HSE06 on r²SCAN geometries predicts that an O atom (bonded to 2 In and 2 Zn; to 2 In, 1 Ga and 1 Zn without the defect; 2.80 Å from the defect) at an O vacancy holding one H (charge -1; as H on metal; the missing O was bonded to 2 Ga and 1 Zn; nearest metals Zn at 1.7 Å, Ga at 1.8 Å, Ga at 2.6 Å, Zn at 2.9 Å and In at 3.2 Å) in amorphous multicomponent oxide with In, Ga and Zn cations in a mole ratio of 2:1:2 (remark: such values missed their lab check; a learned potential made the glass; it may ionize in a larger cell; metals trap two of the electrons, and in HSE06 such forms are almost never as stable as charge +1; includes a lasting rearrangement of the glass) has a NQCC C_Q for ¹⁷O of 1.85 MHz.
DFT-HSE06 predicts that Pd_Ga in wurtzite gallium(III) nitride in P6₃mc, No. 186 (net spin 3 μB at charge 0 and 2 μB at charge -1) (remark: such barriers missed their lab check, and real ones can be far lower) has an electron capture barrier from Marcus theory (initial charge state 0) of 0.27 eV, a classical hole-capture energy barrier from the crossing of the configuration-coordinate curves, initial charge -1 of 1.52 eV and an activation barrier for capture of a hole at charge -1, Marcus model of 1.25 eV.
DFT-r2SCAN gives an O atom (neighbours Zn at 1.93 Å (which has 4 O), In at 2.13 Å (5 O), In at 2.13 Å (5 O), Zn at 2.40 Å (6 O); 2.49 Å from the defect) at an O vacancy holding two H (charge +1; as two H on metals; the missing O was bonded to 1 Ga and 3 Zn; nearest metals Zn at 1.8 Å, Zn at 1.9 Å, Zn at 2.6 Å, Ga at 3.1 Å and In at 3.4 Å) in amorphous InGaZnO₄ (a-InGaZnO₄) (remark: a learned potential made the glass; the structure isn't a minimum in HSE06; this form is never the stable one in HSE06) a s-channel spin population in the atom's projector augmented-wave sphere of 0.003 electrons and a p spin population ρp inside the atom's PAW sphere of 0.094 electrons.
DFT-r2SCAN predicts that an In atom (bonded to 6 O; 2.70 Å from the defect) at interstitial H (charge +1; as a hydroxyl; nearest metals In at 2.5 Å, In at 2.7 Å, In at 2.7 Å, In at 2.7 Å and Zn at 2.7 Å) in amorphous multicomponent oxide with In, Ga and Zn cations in a mole ratio of 2:2:1 (remark: such values missed their lab check, which had only other elements; a learned potential made the glass; includes a lasting rearrangement of the glass) has a QCC C_Q for In-115 of -154 MHz and an asymmetry ηQ of the quadrupole coupling tensor of 0.64.
transition-state theory on rev-vdW-DF2//r²SCAN+rVV10 (no better than guessing on published processes) gives the initial uptake of bis(ethylcyclopentadienyl)ruthenium after the inhibitor pyridine (100 Pa; a layer with a one-molecule gap in each cell wherever it stays) on bare Mo(110) vs. methylated a-SiO₂ as a SiOCH model (2.8 nm⁻² Si-CH₃, 1.4 nm⁻² OH) (precursor at 10 Pa) (remark: this method missed its lab check on sticking probabilities; first steps on ideal surfaces, not a film's selectivity; one patch of a glass that a learned potential made; the slab may have a lower form; this approach missed its lab check on selectivity; uptake on Mo(110) may be too high; uptake on SiOCH may be too high) a log10 of the ratio of the uptake rate on Mo(110) to that on SiOCH at 250 °C of 11.5 and a log10 of the ratio of the uptake rate on Mo(110) to that on SiOCH at 350 °C of 8.9.
PBEsol on HSE06 geometries predicts that the mean line of the regular Ge atoms inside the Si0.5Ge0.5 in a stack of HfO₂/SiO₂/strained-Si₀.₅Ge₀.₅(001) stack (Si in-plane lattice parameter) (remark: one small model of the interface; the alloy is an ordered stand-in) has an RMS deviation of per-atom initial-state Ge 2p shifts from their mean of 0.04 eV.
DD-PBE0 on HSE06 geometries gives Moᵢ in baddeleyite-type hafnium dioxide (charge +1, spin 1/2, about C1 symmetry, nucleus: Hf with 7 O at 2.04 to 2.26 Å, 4.93 Å from the atom with the most spin) (remark: hardly checked against measurements for such a metal; the isotropic part lacks core polarization) an isotropic hyperfine coupling constant of ¹⁷⁷Hf of 14.7 MHz and a ¹⁷⁷Hf dipolar HFC A_dip (A∥ = A_iso + 2A_dip) of 0.91 MHz.
r²SCAN+rVV10 predicts that Si2H6 adsorbed on TiN(111), with a full layer of O in the places of the next N, and H on one O in three (coverage 1.08 per nm², intact) (remark: not checked against measurements; an idealized termination) has an E_slab+ads − E_slab − E_ads,free of -0.42 eV.
r²SCAN+rVV10 predicts that V(NMe2)4 adsorbed on α-cristobalite SiO2(101) with 4.9 single silanols per nm² (coverage 0.61 per nm², intact) (remark: at best metastable, as a reacted form is lower in r2SCAN+rVV10) has an E_def,surf of 0.22 eV, an adsorbate distortion energy of 0.10 eV, an E_int between the deformed adsorbate and surface of -1.29 eV and an Ec^nl contribution to E_ads of -0.44 eV.
DFT-HSE06 gives an O atom (bonded to 2 Si at 1.60 to 1.63 Å with an angle of 135°; 3.4 Å from the defect's centre; 1.6 Å into the amorphous SiO2 from the interface) at a Ge dangling bond (backed by two Si and one Ge) (charge 0; spin moment 1 μB; 0.5 Å into the Si0.5Ge0.5 from the interface) in a stack of SiO₂ on fully relaxed (001) Si₀.₅Ge₀.₅ (remark: one small model of the interface; the alloy is an ordered stand-in) an O IAO charge (ground state) of -0.91 e.
DFT-r2SCAN gives an O atom (bonded to 2 In and 1 Ga at 1.93 to 2.18 Å) in a-In-Ga-O (cation ratio In:Ga = 1:1) (defect-free, quenched sample 1) (remark: such values missed their lab check; a learned potential made the glass) a NQCC C_Q for ¹⁷O of 4.31 MHz and an asymmetry ηQ of the quadrupole coupling tensor of 0.45.
HSE06 on r²SCAN geometries predicts that a Zn atom (bonded to 4 O at 1.91 to 1.98 Å) (the lower in coupling of 2 such) in a-In-Zn-O (cation ratio In:Zn = 1:5) (defect-free, quenched sample 2) (remark: such values missed their lab check; a learned potential made the glass) has a zinc-67 quadrupolar coupling C_Q of 13.1 MHz.
DFT-HSE06 gives interstitial Cl in α-AlF3 in R-3c (remark: a lower state may be missing; the host's gap may be too narrow; this method missed its lab check) a (+/0) donor level above the valence band of 3.32 eV and a (+/0) donor level below the conduction band of 7.21 eV.
HSE06 + Boltzmann transport with a constant mean free path predicts that LiHg3 in P63/mmc (r2SCAN structure) (remark: the same calculation in r2SCAN missed its lab check) has an ordinary RH (B ∥ a, B → 0, 295 K) of -1.08 ×10⁻¹⁰ m³/C, a low-field ordinary Hall coeff. (295 K, B ∥ c, n-type negative) of 0.343 ×10⁻¹⁰ m³/C and a directionally averaged low-field Hall coefficient R0 at T = 295 K of -0.604 ×10⁻¹⁰ m³/C.
transition-state theory on optB88-vdW//r²SCAN+rVV10 predicts that the reaction HfCl4 → HfCl3* + Cl* at a full inhibitor layer of butanethiol (bound by BuSH → C4H9S* + ½ H2; 6.1 per nm²) on bare Cu(111) surface (1.48 nm² cell, gas at 10 Pa) (remark: not checked against measurements; a higher saddle may lie on the way; a product has no bond to the surface, and might desorb; an inhibitor lifts off the surface, over an unknown barrier; includes a rearrangement of the surface; the inhibitors move aside, over an unknown barrier; with estimated vibrations) has a log10 of the reverse rate constant in s⁻¹ at 250 °C of -3.6.
r²SCAN+rVV10 gives the reaction GeH4(g) → GeH3* + H* (dissociative adsorption) at two top atoms that surface each other across a trough (bare Si and bare Si) on otherwise H-terminated Si(110) (1.25 nm² cell) (remark: this method missed its lab check on barriers; a barrierless path may exist; the saddle may be that of another motion) an activation barrier from the adsorbed state of 0.02 eV, a saddle-point energy relative to the separated reactants of -0.08 eV, an activation energy of the reverse reaction of 2.41 eV and an overall barrier height, largest energy difference between any state and a later, higher one of 0.02 eV.
HSE06 (relaxed in HSE06) + transition-state theory with r²SCAN prefactors gives an interstitial H2 molecule in amorphous Ga-Zn oxide (Ga:Zn = 2:1) (mean over sites beside voids) (remark: a learned potential made the glass; not checked against measurements) a lg of the lowest-barrier H₂ → metal–H + hydroxyl rate in s⁻¹, 0 charge state, 100 °C of 2.1, a lg of the lowest-barrier H₂ → metal–H + hydroxyl rate in s⁻¹, 0 charge state, 250 °C of 4.8 and a lg of the lowest-barrier H₂ → metal–H + hydroxyl rate in s⁻¹, 0 charge state, 400 °C of 6.3.
RPBE + transition-state theory with a kT/h prefactor predicts that an N dangling bond (backed by three Ga) near the interface of SiO₂ on the polar faces of GaN (1.0 Å into the GaN from interface 2, the N face, (000-1), of GaN against SiO2, total charge 0, reaction: N• + H2 → N-H + H) (remark: one path at one site in one model; the products have a lower arrangement; not checked against measurements) has a log10(k_rev/s⁻¹) with zero-point energy correction at 125 °C of 4.3 and a log10(k_rev/s⁻¹) with zero-point energy correction at 400 °C of 8.0.
LAK + Landauer transport predicts that the fcc Cu(111) / Ta-terminated CuAl2-type Ta2Si(110) junction (listed from the bottom up, matched at 4:1 surface cells, strained by up to 0.2%, each crystal's close-packed rows turned from the last one's by 29°) (remark: the same calculation in r2SCAN missed its lab check on sharp joins of pure metals; an idealized interface; a lower structure may exist) has a Sharvin-corrected specific resistance of 2.83 fΩ m², an average reflection probability R for electrons incident from the lower Cu side of 79.7 %, an average electron reflection probability on incidence from the upper Ta₂Si of 48.2 % and an area-normalised Landauer conductance, G/A of 0.2262 ×10¹⁵ S/m².
DFT-r2SCAN gives Nᵢ in β-trisilicon tetranitride (in its lowest form at each charge) (remark: not checked against measurements) a V_rel (q = 0) of 11.6 Å3.
PBE0-D3(BJ)//ωB97X-D3(BJ) gives gaseous Mg(vinyl)2 (name: divinylmagnesium) (remark: not checked against measurements) a VIE of 8.58 eV, an adiabatic ionization energy of 8.27 eV, an EA_adiab of 0.38 eV and an anion vertical electron detachment energy (VEDE) of 0.91 eV.
DFT-r2SCAN predicts that an O atom (bonded to 2 In, 1 Ga and 1 Zn; 3.82 Å from the defect) at an O vacancy holding one H (charge +1; as H on metal; the missing O was bonded to 1 In and 2 Ga; nearest metals Ga at 1.8 Å, In at 2.2 Å, Ga at 2.9 Å, Ga at 3.4 Å and Ga at 3.6 Å) in amorphous multicomponent oxide with In, Ga and Zn cations in a mole ratio of 2:3:1 (remark: not checked against measurements; a learned potential made the glass; includes a lasting rearrangement of the glass; without the cell's charged background, about 0.2 eV higher per unit of positive charge; with the core hole its sign may differ) has a ΔEB(O 1s, initial state) with respect to the pristine-film O average of -0.15 eV and a ΔEB(O 1s, initial state) with respect to the same site in the defect-free cell of -0.17 eV.
ωB97X-D3(BJ) gives gaseous TaClBr4⁻ (doublet, anion of: tetrabromochlorotantalum) a maximum Br–Ta–Cl valence angle of 122 °.
HSE06 on r²SCAN geometries gives an In atom (bonded to 5 O; 3.93 Å from the defect) at an O vacancy holding one H (charge -1; as H on metal; the missing O was bonded to 1 In and 3 Zn; nearest metals Ga at 1.5 Å, In at 1.8 Å, Zn at 2.5 Å, Zn at 2.6 Å and Zn at 3.3 Å) in amorphous In-Ga-Zn oxide (In:Ga:Zn = 1:1:4) (remark: such values missed their lab check, which had only other elements; a learned potential made the glass; metals trap two of the electrons, and in HSE06 such forms are almost never as stable as charge +1) a QCC C_Q for In-115 of -188 MHz.
DFT-HSE06 predicts that the (Al_Si–V_C) defect complex in 4H-carborundum (4H polytype, charge 0, spin 1/2, on the hexagonal site of C and the quasi-cubic site of Si, about Cs symmetry) has a total spin-up minus spin-down population of the Al atoms of 0.02 electrons, a total spin-up minus spin-down population of the C atoms of 0.25 electrons and a total spin-up minus spin-down population of the Si atoms of 0.72 electrons.
rev-vdW-DF2 predicts that Al(Me-amd)(C₂H₅)₂ on the Al/Rh-terminated RhAl(110) surface (Me-amd: N,N'-dimethylacetamidinate) has a change in zero-point energy upon adsorption of 0.01 eV, a Bader charge on the adsorbate (net) of -0.10 e, an adsorption-induced work function shift Δφ for a surface area of 1.77 nm² per adsorbate of -0.77 eV and an ω_max of the adsorbate (harmonic) of 3073 cm⁻¹.
DFT-HSE06 gives interstitial H in zinc-blende SiGe in F-43m (an ordered alloy, charge 0, spin 1/2, about C3v symmetry, nucleus: Si with 4 Ge at 2.40 to 2.42 Å, 2.41 Å from the atom with the most spin, mean of 3 alike) (remark: this charge is never the stable one; probably depends on the cell's size; sensitive to the k-mesh) a net unpaired spin inside the atomic Voronoi polyhedron of 0.025 electrons, a p contribution to the site's PAW-sphere spin magnetisation of 0.007 electrons and an atomic d spin population ρd (PAW sphere) of 0.002 electrons.
scalar-relativistic ωB97M-V gives an isolated system of one neutral magnesium atom and one neutral scandium atom (lowest electronic state found, spin-unrestricted) (remark: unlike r2SCAN's) a N↑ − N↓ at 0.9 Å separation of 1, a N↑ − N↓ at 1.8 Å separation of 3, a N↑ − N↓ at 2 Å separation of 3 and a N↑ − N↓ at 2.8 Å separation of 1.
rev-vdW-DF2 predicts that an ordered monolayer of the sulfonic acid C12H26O3S (R-SO3H → RSO3* + H*, R = dodecyl, H* on a surface anion) on bare anatase TiO₂(101) slab (3.45 molecules per nm², 2 per cell) (remark: not checked against measurements) has a SAM formation energy per molecule vs the unfunctionalized surface and gas-phase precursor (negative if exothermic) of -2.61 eV and a SAM formation energy per area vs the unfunctionalized surface and gas-phase precursor (favorable when negative) of -9.0 eV/nm².
harmonic transition-state theory on RPBE//rev-vdW-DF2 predicts that cyclo[C(CH₂CH₃)(SiI)CHCHCHCH]* → cyclo[C(CH₂CH₃)(Si)CHCHCHCH]* + I* on Ru/Si-terminated CsCl-type RuSi(110) (remark: close to its periodic image, so may depend on the cell's size; DFT didn't follow the whole path) has a lg(k_fwd/s⁻¹) at 200 °C of 7.4, a lg(k_fwd/s⁻¹) at 300 °C of 8.3, a lg(k_fwd/s⁻¹) at 400 °C of 8.9 and a log10 of the reverse rate constant in s⁻¹ at 300 °C, per site at unit coverages of 8.3.
r²SCAN with HSE06 band edges + a hydrogenic model with r²SCAN's band mass gives Hᵢ in rutile germanium oxide in P4₂/mnm, No. 136 (remark: the host's gap may be too narrow) a (+/0) donor level above the valence band of 3.73 eV and a (+/0) donor level below the conduction band of 0.02 eV.
PBEsol + Boltzmann transport predicts that annealed fcc Ir(110) surface with 8.0 randomly deposited O atoms per nm² (mean of 2 samples, 125 Å² surface cell) (remark: the same calculation in r2SCAN missed its lab check) has a drift-momentum loss fraction 1 − p on electron scattering (specular = 0) of 0.568, a direction-averaged (ρ − ρ_bulk)·d per surface of a thick film of 3.95 μΩ cm nm, a thickness-normalised excess resistivity Δρ·d for one surface of a thick film, current in the [11̄0] direction of 3.00 μΩ cm nm and a thickness-normalised excess resistivity Δρ·d for one surface of a thick film, current in the [001] direction of 4.90 μΩ cm nm.